An O atom (neighbours Ga at 1.86 Å (which has 4 O), Zn at 1.99 Å (4 O), In at 2.14 Å (6 O); 2.71 Å from the defect) at an O vacancy (charge 0; the missing O was bonded to 3 In and 1 Zn; nearest metals In at 1.5 Å, In at 2.0 Å, In at 2.4 Å, Zn at 2.5 Å and Zn at 3.1 Å) in amorphous InGaZnO4 (a-InGaZnO4) was studied in r2SCAN (remark: such values missed their lab check; a learned potential made the glass), where its ¹⁷O QCC (C_Q) equals 3.66 MHz and its quadrupolar asymmetry equals 0.59.